{"compound": "amorphous Ga-Zn-O with Ga:Zn = 2:1", "system": "O atom (neighbours Ga at 1.86 Å (which has 4 O), Ga at 1.86 Å (4 O), Ga at 1.99 Å (4 O); 2.73 Å from the defect) at an O vacancy (charge +1; the missing O was bonded to 2 Ga and 1 Zn; nearest metals Zn at 1.6 Å, Ga at 1.7 Å, Ga at 3.1 Å, Ga at 3.3 Å and Ga at 3.3 Å)", "method": "HSE06 on r2SCAN geometries", "remark": "not checked against measurements; a learned potential made the glass; this form is never the stable one in HSE06", "¹⁷O a_iso [MHz]": -118, "principal ¹⁷O HFCC (smallest in magnitude) [MHz]": -109, "oxygen-17 principal hyperfine parameter A of intermediate magnitude [MHz]": -109, "¹⁷O hyperfine principal value (largest in magnitude) [MHz]": -138}
{"compound": "ScAl₇N₈", "space_group": "Cm, No. 8", "system": "interstitial H, atomically ordered alloy", "method": "DD-RSH-CAM", "remark": "a lower state may be missing; this method missed its lab check", "most positive thermodynamically stable charge state [e]": 1, "lowest stable net charge [e]": -1}
{"compound": "OsAl", "space_group": "Pm3̄m, No. 221", "system": "interstitial N", "method": "LAK + defect scattering theory", "remark": "not checked against measurements; spin-orbit coupling would change it", "residual resistivity increase per at.% of defects, dilute limit [μΩ cm per at.%]": 3.85}
{"compound": "OH-terminated α-cristobalite SiO₂(101) with 4.9 single Si-OH groups per nm²", "system": "band of the bend of OH bonded to Si (mixed with the Si-O stretch of OH bonded to Si; the lower in wavenumber of 2 such; one mode per cell) at the reacting site before the step O-H* + Mo(NtBu)2(NMe2)2 → O-Mo(NtBu)2(NMe2)* + HNMe2, computational cell 1.6 nm² in area", "method": "r2SCAN+rVV10", "contribution of the assigned motion to the band [%]": 49}
{"compound": "the gas-phase dissociation InMe2(OMe) → InMe2 + OCH3", "method": "B2GP-PLYP-D3(BJ)//ωB97X-D3(BJ)", "remark": "not checked against measurements", "bond dissociation energy at 0 K [eV]": 3.40}
{"compound": "wurtzite GaN", "system": "Sc atom occupying a Ga lattice site paired with a Mg atom occupying a Ga lattice site, charge -1, Cs symmetry, local vibrational mode: the 2nd highest of 3, in a phonon gap", "method": "DFT-r2SCAN", "remark": "its lab check passed, but had no case like this", "harmonic frequency [cm^-1]": 373, "harmonic vibrational wavenumber after ²⁴Mg → ²⁶Mg substitution of the defect Mg atom [cm^-1]": 368}
{"compound": "LaF₃ (0001)", "system": "reaction La* + 3 F* + 2 Hhfac(g) → La vacancy + LaF(hfac)2(g) + 2 HF(g) at a top La atom (originally bonded to 9 F), periodic surface cell, 1.33 nm² in area", "method": "rev-vdW-DF2//r2SCAN+rVV10", "remark": "r2SCAN+rVV10 missed its lab check on which materials etch", "overall energy of reaction per atom etched [eV]": 4.57}
{"compound": "MgO", "space_group": "Fm3̄m, No. 225", "system": "N atom occupying an O lattice site, under the most favourable growth conditions for the dopant, Δμ_N = -1.03 eV and Δμ_O = -5.1 eV relative to the elemental phases", "method": "r2SCAN with HSE06 band edges", "remark": "the defect may not keep this charge in a larger cell; an unsure finite-size correction; not checked against measurements", "formation energy in the +3 charge state with the Fermi level at the valence band maximum [eV]": 0.72}
{"compound": "BHN(C(CH₃)(NCH₃))(CH₃) on a (0001)-oriented Co surface", "method": "RPBE//rev-vdW-DF2", "remark": "the same calculation in rev-vdW-DF2 missed its lab check", "ΔE_form (ref. BH₃(g), NH₃(g), CH₄(g), H₂(g)) [eV]": 4.35}
{"compound": "non-crystalline In–Ga–Zn oxide with [In]:[Ga]:[Zn] = 1:4:1", "system": "O atom (bonded to 2 Ga and 1 Zn; 2.91 Å from the defect) at an O vacancy holding one H (charge -1; as H on metal; the missing O was bonded to 1 In and 2 Ga; nearest metals Ga at 1.7 Å, In at 1.8 Å, Ga at 2.3 Å, Ga at 3.2 Å and Ga at 3.3 Å)", "method": "DFT-r2SCAN", "remark": "not checked against measurements; a learned potential made the glass; metals trap two of the electrons, and in HSE06 such forms are almost never as stable as charge +1; without the cell's charged background, about 0.2 eV higher per unit of positive charge; with the core hole its sign may differ", "initial-state ΔBE(O 1s) vs. the O mean in the defect-free film [eV]": 0.37, "ΔEB(O 1s, initial state) with respect to the same site in the defect-free cell [eV]": 0.14}
{"compound": "bare W(110) surface", "system": "reaction C4H7O* + H2 → butanal + H* at a full inhibitor layer of butanal (bound by butanal → C4H7O* + ½ H2; 4.0 per nm²), cell footprint 1.48 nm², gas pressure set to 10 Pa", "method": "transition-state theory on rev-vdW-DF2//r2SCAN+rVV10", "remark": "r2SCAN+rVV10 missed its lab check on layers' densities and losses", "Arrhenius activation energy for product desorption into the gas phase at 250 °C [eV]": 2.13, "common logarithm of k_des in s⁻¹ for the volatile product at 250 °C": -1.6}
{"compound": "amorphous HfO₂ on an amorphous InGaZnO₄ substrate", "system": "O vacancy (charge 0; 6.5 Å into the amorphous InGaZnO4 from the interface; nearest its centre are Ga at 1.6 Å, In at 1.9 Å and Zn at 2.2 Å) in a stack", "method": "PBEsol on HSE06 geometries", "remark": "atoms' shifts narrowly missed their lab check; one small model of the interface", "initial-state contribution to the defect-induced O 1s binding-energy shift of an atom 3.5 Å from the defect's center [eV]": -0.01, "initial-state contribution to the defect-induced O 1s binding-energy shift of an atom 3.6 Å from the defect's center [eV]": 0.09, "initial-state contribution to the defect-induced Zn 2p binding-energy shift of an atom 3.7 Å from the defect's center [eV]": 0.05, "initial-state contribution to the defect-induced O 1s binding-energy shift of an atom 3.8 Å from the defect's center [eV]": 0.03, "initial-state contribution to the defect-induced Ga 2p binding-energy shift of an atom 3.8 Å from the defect's center [eV]": -0.02}